Crystal	Case	Method	Remark	Result
GeO₂ glass	reaction Ge-O + CH3OH → Ge-OCH3 + H-O of one molecule with one Ge-O bond, breaking one 1.77 Å bond, chosen for its low saddle-point energy, between an attacked Ge with 4 O ligands and a leaving O linking 2 Ge at an angle of 124°	rev-vdW-DF2 on r2SCAN+rVV10 geometries	barely checked against measurements; a learned potential made the glass; probably about 0.2 eV too low, to judge by coupled cluster on molecules	ΔE‡ (relative to the separated gas molecule and glass) -0.18 eV
Si(100)(2×1)-F, one F atop each dimer atom	etch step (*Si)SiF3 + Cl(g) → *Si• + SiClF3(g) (Cl• breaking the last Si-Si back bond; once the site has reacted with 2 F2), 1.18 nm² supercell	r2SCAN+rVV10	this method missed its lab check on barriers; a barrierless path may exist; semilocal DFT tends to lower or remove radicals' barriers; without the halogen atom's spin-orbit coupling	transition state energy with respect to the separated reactants -0.03 eV
low-density non-crystalline SiO₂	reaction Si-O + HCl → Si-Cl + H-O of one molecule with one Si-O bond, breaking one 1.62 Å bond, chosen for its low saddle-point energy, between an attacked Si with 4 O ligands and a leaving O linking 2 Si at an angle of 123°	r2SCAN on r2SCAN+rVV10 geometries	barely checked against measurements; the glass is a bond-switching model; probably about 0.2 eV too low, to judge by coupled cluster on molecules; the attacked bond doesn't fully break	ΔE‡ (relative to the separated gas molecule and glass) 0.80 eV; transition-state energy above the molecule's lowest state beside the bond 0.97 eV
a-Si₃N₄ surface model with 4.3 NH₂ sites and 4.3 NH sites per nm²	etch step (*N)2(*NH)SiF + HCl(g) → (*N)(*NH)SiClF + *NH (HCl breaking the Si-N back bond (to *N)), 1.16 nm² slab cell, reaction at the Si with starting bonds of 1.61 Å to F and 1.70, 1.78 and 1.82 Å to N, of which the 1.78 Å one is cleaved	HSE06-D3(BJ)//r2SCAN+rVV10	r2SCAN+rVV10 missed its lab check on barriers; a higher saddle may lie on the way; its edge-sharing tetrahedra may be unusually reactive; one patch of a glass that a learned potential made; one site of one small amorphous model; the saddle covers only part of the step; the surface is metastable, as it has a lower form	TS energy relative to isolated reactants 0.29 eV; backward barrier 1.26 eV
hydrogenated amorphous silicon carbide (SiC:H) with 42% H (modelled as Si40C44H60)	reaction Si-C + CH3OH → Si-OCH3 + H-C of one molecule with one Si-C bond, at one 1.89 Å bond picked for a low product, with the attacked Si bonded to 4 C, and the leaving C to 1 H and 3 Si at angles of 84°, 113° and 116° to the bond	PBE0-D3(BJ) on r2SCAN+rVV10 geometries	barely checked against measurements; the glass is a bond-switching model; probably about 0.2 eV too low, to judge by coupled cluster on molecules	ΔE‡ (relative to the separated gas molecule and glass) 1.70 eV; transition-state energy above the molecule's lowest state beside the bond 1.73 eV
HfSiO₄ glass	reaction Si-O + HCl → Si-Cl + H-O of one molecule with one Si-O bond, minimum encountered when sampling such bonds	r2SCAN on r2SCAN+rVV10 geometries	barely checked against measurements; a learned potential made the glass; probably about 0.2 eV too low, to judge by coupled cluster on molecules; the search is unsure in glasses with a metal; the molecule may have easier ways to react; may be too high, as the bonds picked for it gave no value; the attacked bond doesn't fully break	ΔE‡ (relative to the separated gas molecule and glass) 2.11 eV
bare (10-10) surface of wurtzite ZnO	ligand transfer O* + BF3 → O-BF2* + F*, which hands F to a top Zn atom (originally bonded to 3 O), 1.34 nm² supercell	RPBE//r2SCAN+rVV10	not checked against measurements; a higher saddle may lie on the way; the saddle covers only a later part of the step	transition state energy with respect to the separated reactants -0.54 eV
amorphous SiCN:H with a hydrogen content of 21 at.% (simulation cell Si₄₆N₃₂C₂₆H₂₈)	reaction Si-H + HBr → Si-Br + H2 of one molecule with one Si-H bond, one 1.5 Å bond sampled as typical, leaving H initially bonded to 1 Si, attacked Si lying 1.50 Å from its H neighbour and 1.78, 1.82 and 1.97 Å from its three C neighbours	r2SCAN+rVV10	barely checked against measurements; the glass is a bond-switching model; other bonds change too; this glass's gap and easiest reactions may be those of defects; probably about 0.2 eV too low, to judge by coupled cluster on molecules	ΔE‡ (relative to the separated gas molecule and glass) 0.66 eV; transition-state energy above the molecule's lowest state beside the bond 1.19 eV